## CH3OH(ads) → CH2OH(ads) + H(ads) on Rh(111) at a PF3 precoverage of 3.0 nm⁻², supercell area of 1.01 nm²
rev-vdW-DF2 results
remark: this method missed its lab check on clean surfaces' barriers; any barrier to entering the layer is left out
ETS − E(gas-phase reactant): -0.11 eV

## amorphous indium gallium oxide with an atomic In:Ga ratio of 2:1, In atom (bonded to 7 O; to 6 O without the defect; 2.60 Å from the defect) at interstitial H (charge -1; as a hydroxyl; nearest metals In at 2.6 Å, In at 2.6 Å, In at 2.6 Å, Ga at 2.8 Å and In at 2.9 Å)
HSE06 on r2SCAN geometries results
remark: such values missed their lab check, which had only other elements; a learned potential made the glass; it may ionize in a larger cell; metals trap two of the electrons, and in HSE06 such forms are almost never as stable as charge +1
quadrupole coupling constant C_Q of ¹¹⁵In: -155 MHz

## theta-Al2O3, complex of a substitutional Mg impurity at the Al site and a substitutional N impurity at the O site, most favourable atomic arrangement for each defect charge
HSE06 results
remark: its two charges lie on unlike sites or axes; not checked against measurements
(+1/0) CTL above the VBM: 1.53 eV
pressure dependence of the (+1/0) level above EV, d(ET − EV)/dP: -2 meV/GPa
d(EC − ET)/dp, +1/0 level: 47 meV/GPa

## amorphous multicomponent oxide with In, Ga and Zn cations in a mole ratio of 2:3:1, O atom (bonded to 2 In and 1 Ga at 1.87 to 2.11 Å), non-defective cell, melt-quench realization 6
r2SCAN with semicore states results
remark: such values missed their lab check; a learned potential made the glass
¹⁷O QCC (C_Q): 4.35 MHz

## Ni3Si [Pm-3m], dissolved Zr, element-rich limits at μi = μi(pure element) or where a vacancy formation energy reaches zero, other compounds neglected
r2SCAN results
remark: this method missed its lab check
equilibrium Ea for Ni-vacancy-assisted diffusion from the ground-state site, Ni-rich: 4.20 eV
activation energy for Ni-vacancy-mediated diffusion at equilibrium under Si-rich conditions, referenced to the most stable site: 1.65 eV

## gaseous iPr-fmd, name: the neutral radical of the N,N'-diisopropylformamidinato ligand
G0W0@ωB97X-D3(BJ)//ωB97X-D3(BJ) results
remark: not checked against measurements
negative of the energy of occupied level 1 relative to vacuum, counted from the highest, degenerate levels grouped: 9.3 eV
negative of the energy of occupied level 2 relative to vacuum, counted from the highest, degenerate levels grouped: 9.7 eV
negative of the energy of occupied level 3 relative to vacuum, counted from the highest, degenerate levels grouped: 10.1 eV
negative of the energy of occupied level 4 relative to vacuum, counted from the highest, degenerate levels grouped: 10.5 eV
negative of the energy of occupied level 5 relative to vacuum, counted from the highest, degenerate levels grouped: 11.1 eV
negative of the energy of occupied level 6 relative to vacuum, counted from the highest, degenerate levels grouped: 11.7 eV

## ordered AlSb0.125As0.875 [F-43m], substitutional Bi impurity at the Sb site, ordered alloy, Bi and Sb chemical potentials of 0 and 0 eV, respectively, referenced to the pure elements
r2SCAN with HSE06 band edges results
remark: not checked against measurements
defect formation energy of the 0 charge state for EF at the valence band edge: 0.77 eV
formation energy ΔEf with the Fermi level at the center of the bandgap: 0.77 eV

## HfSiO4 [I41/amd], substitutional Ti impurity at the Hf site, charge -2, spin 1, about Cs symmetry, nucleus: O with 1 Si at 1.60 Å, 1 Hf at 2.15 Å and 1 Ti at 2.19 Å, 2.19 Å from the atom with the most spin, mean of 2 alike
HSE06 results
isotropic part of the ¹⁷O hyperfine tensor: 1.59 MHz
¹⁷O anisotropic HFCC A_aniso (A∥ = A_iso + 2A_aniso): 0.45 MHz
¹⁷O quadrupolar coupling constant CQ: -2.81 MHz
EFG asymmetry parameter η: 0.71
N↑ − N↓ in the atom's Voronoi cell: 0.024 electrons
spin-up minus spin-down s occupation in the atom's PAW sphere: -0.001 electrons

## the reaction AlH3Cl* → AlH2Cl* + H* on Al/Cu-terminated θ-CuAl2(101)
RPBE//rev-vdW-DF2 results
Ea from the adsorbed reactant: 0.29 eV

## initial complex of Hf(CH3O)2(CH3)2 with Al(CH3)3 on the gas-phase ligand-exchange pathway to Hf(CH3O)(CH3)3 + Al(CH3O)(CH3)2, multiplicity: singlet
ωB97X-D3(BJ) results
C-Al Mayer bond order (extra bond between the reactants): 0.76
Σq_Hirshfeld (atoms of reactant 1): -0.02 e

## W(110)-(2×1) with 0.5 ML of O in threefold hollow sites, surface W atom (bonded to O and 10 W, and to N of the adsorbate; 1.0 Å below the adsorbate-free surface's top heavy atom) beside the adsorbed product of the step SiH3(NiPr2) → SiH3* + NiPr2*, surface concentration Γ = 0.88 nm⁻²
RPBE ΔSCF on r2SCAN+rVV10 geometries results
remark: its lab check passed, but had no case like this; the product may have lower forms
EB(W 4f7/2) (EF = 0, calibrated to one experimental line): 31.70 eV
EB(W 4f7/2) − EB(substrate W 4f7/2): 0.31 eV

## HfO2 on the In-terminated InP(001) surface, O atom (bonded to 1 H at 0.97 Å, 2 In at 2.30 to 2.32 Å and 1 Hf at 2.50 Å; bonded to the added H; 0.3 Å into the amorphous HfO2 from the interface) at interstitial H (charge +1; at the interface) in a stack
r2SCAN ΔSCF on HSE06 geometries results
remark: atoms' shifts narrowly missed their lab check; one small model of the interface
EB − ⟨EB⟩ for O 1s (average taken inside the amorphous HfO2 without the defect): 1.66 eV

## reaction Br2* → 2 Br* on Al-terminated γ-TiAl(110)
harmonic transition-state theory on RPBE//rev-vdW-DF2 results
remark: no saddle, as the path falls straight to the products; a reactant or product has no intact minimum
log10 of the reverse rate constant in s⁻¹ at 300 °C, per site at unit coverages: -5.8

## Ir(111)-(2×2) with 0.25 ML of O in fcc sites, surface Ir atom (bonded to 9 Ir, and to Ru of the adsorbate; 1.2 Å below the adsorbate-free surface's top heavy atom; one of 2 alike) beside the adsorbed product of the step Ru(EtCp)2 → Ru(EtCp)* + EtCp*, surface concentration Γ = 0.98 nm⁻²
RPBE ΔSCF on r2SCAN+rVV10 geometries results
remark: its lab check passed, but had no case like this; the product may have lower forms
EB(Ir 4f7/2) (EF = 0, calibrated to one experimental line): 60.33 eV
EB(Ir 4f7/2) − EB(substrate Ir 4f7/2): -0.48 eV

## amorphous In-Ga-Zn oxide (In:Ga:Zn = 2:1:2), O atom (bonded to 2 In and 1 Ga; 3.49 Å from the defect) at an O vacancy (charge +2; the missing O was bonded to 2 In and 1 Zn; nearest metals In at 2.3 Å, Zn at 2.6 Å, Zn at 2.8 Å, In at 2.9 Å and Zn at 3.2 Å)
r2SCAN results
remark: such values missed their lab check; a learned potential made the glass
¹⁷O QCC (C_Q): 5.49 MHz
EFG asymmetry parameter η: 0.47

## Si(001) surface covered with Si2N2O, Si dangling bond (backed by three Si, a centre of the Pb family) with N in place of the Si near the interface, distance from interface 1 into the Si: 0.9 Å
r2SCAN results
remark: one site in one model; the same calculation in HSE06 missed its lab check
(0/-1) charge transition level above the Si VBM: 0.42 eV

## a-Si3N4 with 4.3 NH2 sites/nm² and 4.3 NH sites/nm², those unreacted N-H bonds that were held in place (7 per cell) around the step N-H* + HfCl4 → N-HfCl3* + HCl, 1.2 nm² surface cell
finite-field PBEsol results
remark: not checked against measurements; one small patch, and a learned potential made the glass; the product may have lower forms; each bond is taken as a local mode
post-reaction IR intensity summed over their stretching modes, with the field perpendicular to the surface: 98 km/mol

## acid hydrolysis of the Si–Ge bond in the SiGe cluster model SiH2(OH)-GeH3 by aqueous H3O⁺, microsolvated by 3 additional H2O, c(etchant) = 1 mol/L, direct path without an adduct
LC-ωPBE-D3(BJ)/SMD//B3LYP-D4 results
remark: this method missed its lab check; the change with temperature is unreliable; probably too high, as the hydronium must stay beside the bond; ωB97M-V's barriers for Ge and SiGe are far above those from measured etch rates
per-bond log10 TST rate (rate in s⁻¹) for 1 M etchant at T = 80 °C: -10.8
per-bond log10 TST rate (rate in s⁻¹) for 1 M etchant at T = 160 °C: -8.3

## the aqueous cleavage of the Si-O bond of Si(OH)3-OSi(OH)F2 (a cluster model of SiO2) by water (helped by H3PO4), 3 further explicit waters, etchant at 1 mol/L, associative path
ωB97M-V/SMD//B3LYP-D4 results
remark: this method missed its lab check
ΔG‡(TS2, H transfer) measured from the separated reactants at 25 °C: 72.1 kJ/mol
free energy of intermediate 2 (an adduct) with respect to the isolated reactants at 25 °C: 66.5 kJ/mol

## gaseous Al(acac)Cl2, 10 Pa in 100 Pa of N2, acac: acetylacetonate
unimolecular rate theory on PBE0-D3(BJ) results
remark: the same calculation in ωB97M-V missed its lab check on main-group rates; faster routes may be missing
log10(k_max / s⁻¹) for total one-step unimolecular decomposition at 100 °C, with k_max an upper bound: -29.2
log10(k_max / s⁻¹) for total one-step unimolecular decomposition at 200 °C, with k_max an upper bound: -18.5

## amorphous multicomponent oxide with In, Ga and Zn cations in a mole ratio of 1:1:4, O atom (bonded to 1 In, 1 Ga and 2 Zn; 3.17 Å from the defect) at an O vacancy (charge 0; the missing O was bonded to 1 In and 3 Zn; nearest metals Zn at 1.5 Å, Zn at 1.6 Å, Zn at 1.6 Å, In at 2.4 Å and Zn at 3.6 Å)
LAK on r2SCAN geometries results
remark: such values missed their lab check; a learned potential made the glass
¹⁷O QCC (C_Q): 3.55 MHz

## a Si dangling bond (backed by three Si) near the interface of HfO2 on Si(001), 0.7 Å into the Si from interface 2, the lower (001) face of Si against HfO2, total charge 0, reaction: Si-F + H2O → Si-OH + HF
HISS results
remark: one path at one site in one model; an end point may not be fully relaxed; more than one step, with one saddle converged; the path dips below its end; not checked against measurements
reverse activation energy: 0.48 eV

## the gas-phase protolysis In(CH3)2Cl + HCl → In(CH3)Cl2 + CH4
ωB97X-D3(BJ) results
ΔS of reaction at 1 bar and 298 K: -10.3 J/(mol K)
zero-point energy correction to the reaction enthalpy: 9.5 kJ/mol

## hydroxylated monoclinic HfO2(-111), with 2.3 terminal OH and 2.3 bridging OH per nm², reaction O-H* + O-Hf(NEt2)3* → (O)2Hf(NEt2)2* + HNEt2 (later ligand exchange; following O-H* + Hf(NEt2)4 → O-Hf(NEt2)3* + HNEt2; the grafted Hf is bonded to two O of the surface), 1.31 nm² cell
ωB97M-V//r2SCAN+rVV10 results
remark: r2SCAN+rVV10 missed its lab check on barriers; a higher saddle may lie on the way; the path ends above the lowest product, and the step's own rise may be far lower
overall activation energy, largest rise from any state to a later one, with desorption included: 1.43 eV